DFT results

Q: What does r2SCAN+SOC give for ZrPdSi (Pnma) (r2SCAN structure, axes b < a < c) (remark: its Fermi surface is small, so slight doping could change this greatly)?
A: The areal ballistic conductance for transport normal to the (111) plane is 0.0539 ×10¹⁵ S/m².

Task: estimate the PBEsol result for alpha-TiAu (geometry optimized at the r²SCAN level).
Answer: areal ballistic conductance for transport normal to the (001) plane 0.346 ×10¹⁵ S/m², areal ballistic conductance for transport normal to the (100) plane 0.630 ×10¹⁵ S/m², areal ballistic conductance for transport normal to the (110) plane 0.579 ×10¹⁵ S/m², areal ballistic conductance for transport normal to the (101) plane 0.575 ×10¹⁵ S/m² and areal ballistic conductance for transport normal to the (111) plane 0.558 ×10¹⁵ S/m²

Q: What does r2SCAN+SOC give for hexagonal Al5 W1 (P6₃22) (remark: not checked against measurements)?
A: The areal ballistic conductance for transport normal to the (0001) plane is 0.273 ×10¹⁵ S/m², the areal ballistic conductance for transport normal to the (101̄0) plane is 0.321 ×10¹⁵ S/m², the areal ballistic conductance for transport normal to the (112̄0) plane is 0.328 ×10¹⁵ S/m², the areal ballistic conductance for transport normal to the (101̄1) plane is 0.307 ×10¹⁵ S/m² and the direction-averaged specific Sharvin conductance is 0.303 ×10¹⁵ S/m².

Q: What does LAK give for beta-TiCu₄ (r²SCAN geometry, b < a < c setting)?
A: The areal ballistic conductance for transport normal to the (111) plane is 0.512 ×10¹⁵ S/m².

Q: What does r2SCAN+SOC give for orthorhombic Cu1 Ni2 Ti1 (Pmmn) (a < b setting) (remark: not checked against measurements)?
A: The areal ballistic conductance for transport normal to the (111) plane is 0.630 ×10¹⁵ S/m² and the direction-averaged specific Sharvin conductance is 0.635 ×10¹⁵ S/m².

Task: estimate the r2SCAN result for hexagonal Ba1 Cu1 (P6₃/mmc) (geometry optimized at the r²SCAN level) (remark: without dispersion, so weakly bound layers or chains may lie too far apart).
Answer: areal ballistic conductance for transport normal to the (0001) plane 0.205 ×10¹⁵ S/m², areal ballistic conductance for transport normal to the (101̄0) plane 0.229 ×10¹⁵ S/m², areal ballistic conductance for transport normal to the (112̄0) plane 0.227 ×10¹⁵ S/m² and areal ballistic conductance for transport normal to the (101̄1) plane 0.236 ×10¹⁵ S/m²

Task: estimate the r2SCAN result for orthorhombic osmium diboride (structure optimized with r2SCAN, axes chosen so that b > c > a).
Answer: areal ballistic conductance for transport normal to the (001) plane 0.440 ×10¹⁵ S/m², areal ballistic conductance for transport normal to the (100) plane 0.436 ×10¹⁵ S/m², areal ballistic conductance for transport normal to the (010) plane 0.551 ×10¹⁵ S/m², areal ballistic conductance for transport normal to the (110) plane 0.453 ×10¹⁵ S/m², areal ballistic conductance for transport normal to the (101) plane 0.452 ×10¹⁵ S/m² and areal ballistic conductance for transport normal to the (011) plane 0.500 ×10¹⁵ S/m²

Task: estimate the r2SCAN result for tetragonal B2 Ge1 Mg2 Rh5 (P4/mbm) (geometry optimized at the r²SCAN level).
Answer: areal ballistic conductance for transport normal to the (001) plane 0.306 ×10¹⁵ S/m², areal ballistic conductance for transport normal to the (100) plane 0.225 ×10¹⁵ S/m², areal ballistic conductance for transport normal to the (110) plane 0.224 ×10¹⁵ S/m², areal ballistic conductance for transport normal to the (101) plane 0.300 ×10¹⁵ S/m² and areal ballistic conductance for transport normal to the (111) plane 0.295 ×10¹⁵ S/m²

Q: What does r2SCAN+SOC give for hexagonal Al1 Lu3 Ni8 (P6₃/mmc) (geometry optimized at the r²SCAN level)?
A: The areal ballistic conductance for transport normal to the (0001) plane is 0.454 ×10¹⁵ S/m², the areal ballistic conductance for transport normal to the (101̄0) plane is 0.308 ×10¹⁵ S/m², the areal ballistic conductance for transport normal to the (112̄0) plane is 0.314 ×10¹⁵ S/m² and the areal ballistic conductance for transport normal to the (101̄1) plane is 0.335 ×10¹⁵ S/m².

Q: What does r2SCAN give for YCu4In (F-43m) (r2SCAN structure) (remark: its Fermi surface is small, so slight doping could change this greatly)?
A: The areal ballistic conductance for transport normal to the (001) plane is 0.0284 ×10¹⁵ S/m², the areal ballistic conductance for transport normal to the (110) plane is 0.0296 ×10¹⁵ S/m² and the areal ballistic conductance for transport normal to the (111) plane is 0.0298 ×10¹⁵ S/m².

Q: What does TASK give for MgCu₂ Laves phase (remark: not checked against measurements)?
A: The areal ballistic conductance for transport normal to the (001) plane is 0.927 ×10¹⁵ S/m², the areal ballistic conductance for transport normal to the (110) plane is 0.971 ×10¹⁵ S/m², the areal ballistic conductance for transport normal to the (111) plane is 0.911 ×10¹⁵ S/m² and the direction-averaged specific Sharvin conductance is 0.947 ×10¹⁵ S/m².

Task: estimate the r2SCAN result for orthorhombic Pt1 Ta1 Te5 (Cmcm) (r2SCAN-relaxed structure, a < b < c) (remark: without dispersion, so weakly bound layers or chains may lie too far apart).
Answer: areal ballistic conductance for transport normal to the (001) plane 0.203 ×10¹⁵ S/m², areal ballistic conductance for transport normal to the (100) plane 0.253 ×10¹⁵ S/m², areal ballistic conductance for transport normal to the (010) plane 0.0348 ×10¹⁵ S/m², areal ballistic conductance for transport normal to the (110) plane 0.246 ×10¹⁵ S/m², areal ballistic conductance for transport normal to the (101) plane 0.252 ×10¹⁵ S/m² and areal ballistic conductance for transport normal to the (011) plane 0.139 ×10¹⁵ S/m²